First-principles data

When the α-V₂O₅ (010) surface (film 17.5 angstroms in thickness) is calculated with MACE-MPA-0 (machine-learned potential), the surface energy is 0.6 J/m².